Calculations on RuIrNi4Al2C [P4/mmm] (+1.2% uniaxial strain along [110]) with optPBE-vdW yield an average DOS within approximately ±0.4 eV of the Fermi level of 0.637 states/eV per atom.
With DFT (PBEsol), we obtain for HfCrAl₆ [P4/mmm] (spins 120° spiral) an average DOS within approximately ±0.4 eV of the Fermi level of 0.433 states/eV per atom and a max. atomic spin moment ms of 1.398 μB.